Computed values

## Ni$_2$BiSbAs$_2$ (#4), keeping the Pt$_2$BiSbAs$_2$ lattice
LDA results
N(E) within ~0.4 eV of E$_F$: 0.550 states/eV per atom

## Al3B3Sb4As2 (P3m1)
AM05+SOC results
N(E) within ~0.4 eV of E$_F$: 0.112 states/eV per atom

## CuPTe3 (P4_2/mnm), -2.25% biaxial strain in the (001) plane, other dimensions held
HSE06 results
N(E) within ~0.4 eV of E$_F$: 0.299 states/eV per atom

## WCu$_3$ (#59), keeping the WNi$_3$ lattice
r²SCAN results
N(E) within ~0.4 eV of E$_F$: 0.704 states/eV per atom

## Pt$_7$Ni$_5$ (#25), (010) plane strained biaxially by +2%, remaining dimensions unchanged
HSE12 results
N(E) within ~0.4 eV of E$_F$: 0.312 states/eV per atom
spin polarisation in the vicinity of the Fermi level: -9.51 %
maximum local spin moment: 1.466 Bohr magnetons

## Mo$_2$CrRuN$_4$ (#164), P$\bar{3}$m1 site ordering, fraction of unlike pairs = 9%
PBEsol results
N(E) within ~0.4 eV of E$_F$: 0.680 states/eV per atom
energy difference ΔE with respect to the P$\bar{3}$m1 arrangement having 18% dissimilar-atom pairs: 83.30 meV/atom

## Zr$_2$Cr$_2$CN$_3$ (#44), AFM, alternating (001) planes
TM results
N(E) within ~0.4 eV of E$_F$: 0.455 states/eV per atom
maximum local spin moment: 1.058 Bohr magnetons

## La$_2$Cu$_2$O$_5$ (#55)
r²SCAN results
N(E) within ~0.4 eV of E$_F$: 0.238 states/eV per atom

## ordered MnAl$_{0.5}$Ga$_{0.5}$Ge (#74), NSP calculation
MVS results
N(E) within ~0.4 eV of E$_F$: 0.958 states/eV per atom

## Ba$_4$Hf$_3$Te$_{10}$ (#139)
PBEsol results
N(E) within ~0.4 eV of E$_F$: 0.201 states/eV per atom

## ZrNbSe$_3$Te (#6), +1.5% (001) biaxial strain
rVV10 results
N(E) within ~0.4 eV of E$_F$: 0.577 states/eV per atom
energy relative to the unstrained structure: 4.317 meV/atom
mean biaxial stress (tension positive): 1.703 GPa

## Zr2MnRh (Cmmm)
PBEsol results
N(E) within ~0.4 eV of E$_F$: 0.604 states/eV per atom
energy difference ΔE with respect to the P4/mmm arrangement having 33% dissimilar-atom pairs: 24.91 meV/atom

## MoGa2 (P6222), -1.5% biaxial strain in the (0001) plane
r²SCAN results
N(E) within ~0.4 eV of E$_F$: 0.388 states/eV per atom
energy relative to the unstrained structure: 9.427 meV/atom
mean biaxial stress (tension positive): -5.446 GPa

## VNi$_3$Se$_4$ (#111)
r²SCAN results
N(E) within ~0.4 eV of E$_F$: 0.864 states/eV per atom
total energy with respect to the P$\bar{4}$3m-ordered phase: 99.42 meV/atom

## Sn$_3$Cd$_3$Se$_5$Te (#99)
PBEsol results
N(E) within ~0.4 eV of E$_F$: 0.197 states/eV per atom

## FeCo4Pt6Cu (Pmm2)
PBEsol results
N(E) within ~0.4 eV of E$_F$: 1.057 states/eV per atom
spin polarisation in the vicinity of the Fermi level: -49.62 %
maximum local spin moment: 2.941 Bohr magnetons